First-principles data

r2SCAN meta-GGA predicts that a trigonal Au5In2Sb2(11-20) slab [#164] (6.1 Å film) has a density of electronic states g(E) within roughly 0.2 eV on either side of the Fermi level of 0.347 states/eV per atom.